Computed values

With r²SCAN, we obtain for an O atom (neighbours Ga at 1.90 Å (which has 3 O), Zn at 1.95 Å (4 O), Zn at 2.00 Å (4 O), Zn at 2.05 Å (4 O); 2.84 Å from the defect) at an O vacancy (charge +1; the missing O was bonded to 1 Ga and 3 Zn; nearest metals Ga at 1.9 Å, Zn at 2.1 Å, Zn at 2.8 Å, Zn at 3.1 Å and Ga at 3.3 Å) in non-crystalline InGaZnO4 formed by cooling at 3 kelvin per picosecond (remark: a learned potential made the glass; it may ionize in a larger cell; this form is never the stable one in HSE06) a l = 0 component of the spin population in the atom's PAW augmentation sphere of 0.007 electrons and a spin-up minus spin-down p occupancy of the atom's PAW sphere of 0.058 electrons.